| Crystal | Symmetry | Functional | Isotropic Migdal–Eliashberg critical temperature [K] |
|---|---|---|---|
| cubic RhH₂ | Fm3̄m | isotropic Eliashberg theory in PBEsol | 0.0 |
| half-Heusler MgNiBi | - | isotropic Eliashberg theory in PBEsol | 0.0 |